First-principles data

As dangling bond with one As, one Ga and one In back-bond, its As atom replaced by Se, near the interface of Al₂O₃ on As-terminated In₀.₅Ga₀.₅As(001), 0.9 Å below the upper Al₂O₃/As-terminated In₀.₅Ga₀.₅As(001) interface (interface 1), in the In₀.₅Ga₀.₅As / DFT-HSE06 (remark: one site in one model; one charge is only metastable; this method missed its lab check) / energy of the 0/-1 transition level relative to the valence-band edge of In₀.₅Ga₀.₅As 0.87 eV